Within HSE06, Sc₅Ga₃N₈ (space group P4mm, #99) (at the lattice parameters of Sc₅Al₃N₈) is found to have a calculated E_gap of 1.4 eV.